{"compound": "Ag-Li compound Ag5Li3", "space_group": "P4/mmm", "method": "PET-MAD-S 1.6 (machine-learned potential)", "formation energy per atom [eV atom⁻¹]": 0.0}
{"compound": "potassium scandium telluride KScTe2", "space_group": "P63/mmc", "method": "DFT (LDA)", "formation energy per atom [eV atom⁻¹]": -1.3}
{"compound": "Mo3Co3Al2", "space_group": "R32", "method": "hybrid DFT (HSE06)", "formation energy per atom [eV atom⁻¹]": 0.3}
{"compound": "strontium yttrium sulfide SrY2S3", "space_group": "P-3m1", "system": "P3m1 site ordering, fraction of unlike pairs = 33%", "method": "DFT (r2SCAN)", "formation energy per atom [eV atom⁻¹]": -2.3}